amorphous InGaZnO4 of low density (4.75 g/cm³), O atom (bonded to 2 In and 2 Zn; 3.58 Å from the defect) at interstitial H (charge -1; as a hydroxyl; nearest metals Ga at 2.5 Å, Zn at 2.7 Å, In at 2.8 Å, In at 3.1 Å and In at 3.1 Å) by HSE06 on r2SCAN geometries (remark: such values missed their lab check; a learned potential made the glass; metals trap two of the electrons, and in HSE06 such forms are almost never as stable as charge +1; includes a lasting rearrangement of the glass; the sign means little, as η is near 1) → ¹⁷O NMR quadrupolar coupling parameter C_Q 2.05 MHz